Task: estimate the DFT (PBE) result for a (1 0 0)-oriented LaSi$_2$TaO$_8$ surface (I$\bar{4}$m2, tetragonal) (slab thickness = 3.5 Å).
Answer: surface energy σ 0.76 J/m^2

Task: estimate the DFT (PBEsol) result for a (10$\bar{1}$0)-oriented HfZr$_2$CN$_2$ surface (P$\bar{3}$m1, trigonal) (slab thickness = 5.6 Å).
Answer: surface energy σ 3.00 J/m^2

Q: What does DFT (r2SCAN) give for a (1 1 0)-oriented MgCdSe$_2$ surface (I$\bar{4}$2d, tetragonal) (slab thickness = 8.5 Å) (remark: doubtful: it includes the strain energy of another functional's geometry)?
A: The surface energy σ is 0.45 J/m^2.

Task: estimate the MACE-MPA-0 (machine-learned potential) result for a (11$\bar{2}$0)-oriented Pb$_2$SeTe surface (R$\bar{3}$m, rhombohedral) (slab thickness = 6.8 Å).
Answer: surface energy σ 0.39 J/m^2

Task: estimate the PET-OMat-S (machine-learned potential) result for a (0 1 0)-oriented anti-PbCl2-type Rb$_2$S surface (slab thickness = 10.1 Å).
Answer: surface energy σ 0.20 J/m^2

Q: What does DFT (PBEsol) give for a (1 0 0)-oriented V$_3$RuCo$_2$Si$_3$ surface (Imm2, orthorhombic) (slab thickness = 3.9 Å)?
A: The surface energy σ is 2.11 J/m^2.

Task: estimate the PET-OMAD-S (machine-learned potential) result for the (001) surface of epsilon-Ti2N (P42/mnm) (6.0 Å film).
Answer: surface energy σ 2.73 J/m^2

Task: estimate the DFT (r2SCAN) result for the (11-20) InGaAl2P4 surface (R3m, rhombohedral) (slab thickness = 3.9 Å) (remark: doubtful: it includes the strain energy of another functional's geometry).
Answer: surface energy σ 0.71 J/m^2

Q: What does DFT (PBE) give for a (11$\bar{2}$0)-oriented InGa$_2$Al$_2$Sb$_5$ surface (R3m, rhombohedral) (slab thickness = 4.5 Å)?
A: The surface energy σ is 0.36 J/m^2.

Q: What does DFT (PBEsol) give for the (101) surface of beta-BaZn2As2 (I4/mmm) (11.7 Å film)?
A: The surface energy σ is 0.64 J/m^2.

Task: estimate the r2SCAN+SOC result for a (1 1 0)-oriented PbBi surface (P4/mmm, tetragonal) (slab thickness = 12.5 Å).
Answer: surface energy σ 0.29 J/m^2

Q: What does DFT (LDA) give for a (0 0 1)-oriented Ir$_2$SbAsS$_2$ surface (P2$_1$, monoclinic) (slab thickness = 17.7 Å) (remark: doubtful: it includes the strain energy of another functional's geometry)?
A: The surface energy σ is 1.52 J/m^2.